substitutional chlorine impurity (Cl_O) in an amorphous oxide of In and Zn in the atomic ratio 1:2, site average by HISS (remark: a learned potential made the glass; not checked against measurements; the sites that gave a value needn't be typical; some of the neutral vacancies are shallow in r2SCAN, and may ionise in a larger cell) -> Fermi level, counted upwards from the conduction band minimum, at which the ion takes two electrons and parts into a neutral O vacancy and a distant ion (charge +1) 0.23 eV